Simulation summary

compound	theory	remark	computed gap with tail states [eV]
amorphous In-La-O (In:La = 5:1)	DD-RSH-CAM (Thomas-Fermi range)	a learned potential made the glass; not checked against measurements; this method's gaps are too wide, to judge by measurements on In-Ga-Zn oxides; larger cells give narrower gaps	3.81
amorphous Ga2O3	HSE06 on r2SCAN+rVV10 cells	a learned potential made the glass	3.78